r²SCAN predicts that a Si–vacancy defect pair (SiIn–VP) in zincblende InP (charge +1, Cs symmetry, local vibrational mode: the 5th highest of 5, in a phonon gap) has a share of the mode's kinetic energy (on the defect's Si) of 0.47, a share of the mode's kinetic energy (on a nearby In, the highest in share of 3 such) of 0.06, a share of the mode's kinetic energy (on a nearby In, the 2nd highest in share of 3 such) of 0.06, a share of the mode's kinetic energy (on a nearby In, the 3rd highest in share of 3 such) of 0.06, a share of the mode's kinetic energy (on a P 2.29 Å from the defect's Si, the highest in share of 3 such) of 0.03 and a share of the mode's kinetic energy (on a P 2.29 Å from the defect's Si, the 2nd highest in share of 3 such) of 0.03. r²SCAN gives Mn on Ga's site next to interstitial Be in wurtzite GaN (P63mc) (charge +1, Cs symmetry, local vibrational mode: the 7th highest of 7, in a phonon gap) a share of the mode's kinetic energy (on an N 1.73 Å from the defect's Be) of 0.38, a share of the mode's kinetic energy (on the defect's Be) of 0.20, a share of the mode's kinetic energy (on an N 1.66 Å from the defect's Be, the higher in share of 2 such) of 0.13, a share of the mode's kinetic energy (on an N 1.66 Å from the defect's Be, the lower in share of 2 such) of 0.12, a share of the mode's kinetic energy (on a Mn 2.28 Å from the defect's Be) of 0.06 and an angle of the motion from the c axis (for the defect's Be) of 55 degrees. r²SCAN gives a C–H defect pair (C_As–Hᵢ) in zincblende AlAs (charge 0, C3v symmetry, local vibrational mode: the 9th highest of 9, 2-fold degenerate, in a phonon gap) a share of the mode's kinetic energy (on an Al 2.02 Å from the defect's C, the highest in share of 3 such) of 0.14, a share of the mode's kinetic energy (on an Al 2.02 Å from the defect's C, the 2nd highest in share of 3 such) of 0.14, a share of the mode's kinetic energy (on an Al 2.02 Å from the defect's C, the 3rd highest in share of 3 such) of 0.14, a share of the mode's kinetic energy (on the defect's C) of 0.10, a share of the mode's kinetic energy (on a nearby As, the highest in share of 6 such) of 0.05 and a share of the mode's kinetic energy (on a nearby As, the 2nd highest in share of 6 such) of 0.05. r²SCAN gives a C–La defect pair (CAl–LaAl) in α-Al₂O₃ (R3̄c) (charge -2, C1 symmetry, local vibrational mode: the 2nd highest of 2, mainly a stretch of O-C) a share of the mode's kinetic energy (on the defect's C) of 0.42, a share of the mode's kinetic energy (on an O 1.45 Å from the defect's C) of 0.24, a share of the mode's kinetic energy (on an O 1.41 Å from the defect's C) of 0.05 and an angle of the motion from the c axis (for the defect's C) of 77 degrees. r²SCAN gives a Mg–Si defect pair (MgHf–SiHf) in orthorhombic HfO₂ (Pca2₁) (charge -3, C1 symmetry, local vibrational mode: the 2nd highest of 2, mainly a stretch of O-Si) (remark: may lie within the host's longitudinal optical band) a share of the mode's kinetic energy (on an O 1.67 Å from the defect's Si) of 0.60 and a share of the mode's kinetic energy (on the defect's Si) of 0.28. r²SCAN predicts that a Sc–F defect pair (Sc_Si–Fᵢ) in 4H-CSi (4H polytype, charge -2, Cs symmetry, local vibrational mode: the highest of 4, mostly of atoms other than the defect's F) has a share of the mode's kinetic energy (on a C 2.24 Å from the defect's F, the higher in share of 2 such) of 0.59, a share of the mode's kinetic energy (on a C 2.24 Å from the defect's F, the lower in share of 2 such) of 0.21, a share of the mode's kinetic energy (on a nearby Si, the higher in share of 2 such) of 0.08 and a share of the mode's kinetic energy (on a nearby Si, the lower in share of 2 such) of 0.03. r²SCAN predicts that interstitial N (Nᵢ) in 2H-AlN (charge 0, Cs symmetry, local vibrational mode: the only one, mainly a stretch of N-N) has a share of the mode's kinetic energy (on an N 1.38 Å from the defect's N) of 0.54, a share of the mode's kinetic energy (on the defect's N) of 0.45 and an angle of the motion from the c axis (for the defect's N) of 39 degrees. r²SCAN gives S on C's site next to interstitial H in C (Fd-3m) (charge 0, Cs symmetry, local vibrational mode: the highest of 3, mainly a stretch of S-H) a share of the mode's kinetic energy (on the defect's H) of 0.98, a share of the mode's kinetic energy (on an S 1.28 Å from the defect's H) of 0.02 and an angle of the motion from a ⟨111⟩ direction (for the defect's H) of 1 degrees.